Within LDA, bismuth(III) telluride in R3̄m is found to have a theoretical energy band gap of 0.19 eV. When Bi2Te3 (R-3m) is measured, the band gap is 0.15 eV (300 K). The (101̄1) face of Al₂Mg in P3̄m1 (7.6 Å film) was studied in PBEsol, where its average nearest-neighbor distance equals 2.834 Å, its film thickness t from the outermost nuclear positions equals 7.487 Å and its minimum distance between any two atoms equals 2.737 Å. Within r²SCAN, In substituting for Ir in IrO2 in Pa-3 (1 in 8) is found to have a substitution energy of -1.51 eV. face-centered cubic barium metal was studied in LDA, where its density of states within about 0.2 eV of the Fermi energy equals 1.653 states/eV per atom and its average electron speed at the Fermi level equals 3.394 10⁵ m/s. Within PBE, ordered Mg₀.₂Zn₀.₈Te in R3m is found to have a hole effective mass (harmonic mean over directions) of 0.208 m₀, an arithmetic mean of the Voigt and Reuss shear moduli of 19.39 GPa, a Hill-averaged Young's modulus of 50.24 GPa, a second-order elastic constant C11 of 71.18 GPa and a second-order elastic constant C12 of 27.53 GPa. Within r2SCAN+D3(BJ), the point defect I(Se) (2-fold site) in LiPSe₂ in Cc (under +2.4% of biaxial strain in the (100) plane (on the ordered crystal's own axes), 1 in 16) (remark: doubtful) is found to have a net magnetic moment of the simulation cell (spin only) of 0.111 Bohr magnetons and a maximum local spin moment of 0.013 Bohr magnetons. A nanosheet of As₂I₃P₃Sb₂ was studied in PBE, where its enthalpy of mixing from the two-dimensional end members As₄P₃I₃ and Sb₄P₃I₃ of the same structure type equals -10.89 meV/atom. The (112̄0) face of aluminum oxide in R3m (7.5 Å film) was studied in PBEsol, where its conduction band minimum below the vacuum level equals 3.51 eV. When Al2O3 (amorphous) is measured, the electron affinity is 3 eV. Within LDA, the (001) surface of baddeleyite-type NbNO in P21/c (5.1 Å film) (remark: doubtful: it includes the strain energy of another functional's geometry) is found to have a specific surface energy of 1.77 J m-2. ordered KBr₀.₅Cl₀.₅ in P4/mmm was studied in PBEsol, where its lattice parameter a equals 4.532 Å and its lattice constant c equals 6.409 Å. Within PBE, the (110) face of FeRu in P4/mmm (5.4 Å film) (remark: doubtful) is found to have a work function φ of 4.59 eV. The (010) face of AsGaIn₂P₂ in Imm2 (18.3 Å film) was studied in LDA, where its specific surface energy equals 0.81 J m-2.